First-principles data

Compound; Case; Method; Remark; Excess stress per face along the cell's 6.20 Å edge (positive if tensile) [N/m]; Excess stress per face perpendicular to the cell's 6.20 Å edge (positive if tensile) [N/m]; Magnitude of the shear excess stress per face along the cell's 6.20 Å edge [N/m]
free-standing wurtzite (P6_3mc) AlN(0001) slab with 6 cation layers; OH⁻/H⁺ adsorbed on the positive/negative polar surface, 4 of each per 2×2 supercell of area 33 Å²; r2SCAN+rVV10; "not checked against measurements; includes the effect of the field from its faces' net charge"; 4.78; 4.78; 0.00